{"compound": "gaseous TiCl3(NCO)", "system": "name: trichloro(isocyanato)titanium", "method": "G0W0@ωB97X-D3(BJ)//ωB97X-D3(BJ)", "remark": "not checked against measurements", "binding energy of occupied level 7 (counted from the highest, with levels of like energy grouped) [eV]": 13.9, "binding energy of occupied level 8 (counted from the highest, with levels of like energy grouped) [eV]": 16.5, "binding energy of occupied level 9 (counted from the highest, with levels of like energy grouped) [eV]": 17.1, "binding energy of occupied level 10 (counted from the highest, with levels of like energy grouped) [eV]": 18.3, "binding energy of occupied level 11 (counted from the highest, with levels of like energy grouped) [eV]": 25.1, "binding energy of occupied level 12 (counted from the highest, with levels of like energy grouped) [eV]": 29.1}